Computed values

Q: What does PBEsol give for an Al-on-Si substitution (site 1 of 3) in ordered Ge<sub>0.625</sub>Si<sub>0.375</sub> (space group No. 160) (1 out of 12)?
A: The substitution energy is 0.5 eV.

Q: What does PBEsol give for Pb<sub>4</sub>Te<sub>2</sub>SSe (space group No. 47)?
A: The formation energy is -0.4 eV per atom.

Task: estimate the PBEsol result for Bi substituting for Ti in Ti2HfCN2 (space group Immm) (25% Bi).
Answer: density of states within about 0.4 eV of the Fermi level 0.360 states/eV per atom

Q: What does PBE give for ZnHg<sub>2</sub>S<sub>2</sub>Se (11-20) (space group No. 156) (film thickness 8.3 Å)?
A: The surface energy is 0.1 J/m².

Task: estimate the r2SCAN result for Mg<sub>2</sub>RbCsCl<sub>6</sub> (space group No. 187).
Answer: mean electron effective mass 0.40 electron masses

Task: estimate the WC result for NaTl-type CdLi (111) (film thickness 7.8 Å) (remark: doubtful: it includes the strain energy of another functional's geometry).
Answer: surface energy 0.7 J/m²

Q: What does r2SCAN give for the (11-20) surface of CuPt-ordered InGaSb2 (space group R3m) (4.5 Å film)?
A: The mean distance to the nearest neighbour is 2.664 Å, the distance between the film's outermost nuclei is 3.047 Å and the shortest distance between two atoms is 2.610 Å.

Task: estimate the PBEsol result for Al<sub>2</sub>InAs<sub>3</sub> (11-20) (space group No. 156) (film thickness 8.2 Å).
Answer: electron affinity 4.2 eV

Task: estimate the r2SCAN result for CuPt-ordered Ga<sub>0.5</sub>In<sub>0.5</sub>As (11-20) (space group No. 160) (film thickness 8.3 Å).
Answer: surface energy 0.6 J/m²

Q: What does HSE06 give for a (001) surface slab of SrSi<sub>2</sub> (thickness ~8 Å, Ga replacing the outermost Si atoms)?
A: The theoretical band gap is 0.0 eV.

Q: What does rSCAN give for an I-on-Cl substitution in H<sub>6</sub>AlO<sub>4</sub>Cl (space group No. 15) (1 out of 4) (remark: doubtful: it includes the strain energy of another functional's geometry)?
A: The substitution energy is 1.2 eV.

Task: estimate the PET-OMAD-S (machine-learned potential) result for a vanadium-on-Hf substitution in Zr<sub>2</sub>HfCN<sub>2</sub> (space group No. 156) (1 out of 4).
Answer: substitution energy 2.0 eV

Q: What does PBEsol give for an Ag-on-Sn substitution (site 4 of 4) in ordered Sn<sub>0.5</sub>Si<sub>0.125</sub>Ge<sub>0.375</sub> (space group No. 156) (1 out of 16)?
A: The theoretical gap between filled and empty levels is 0.000 eV.

Task: estimate the PBE+D3(BJ) result for a sheet of PtPdS4 (space group P2/m) (1 layer).
Answer: formation energy -0.2 eV per atom

Q: What does PBE+U give for HgNiRb<sub>3</sub>KO<sub>4</sub> (space group No. 38)?
A: The mean electron effective mass is 0.68 electron masses.

Q: What does PBEsol give for the (010) surface of Fe3CoPdNi (space group Amm2) (7.4 Å film)?
A: The net magnetic moment is 1.9 μB per atom.